With r2SCAN+U, we obtain for Ba3Fe4MoO12 (C2) a mass density of 4.59 g/cm³.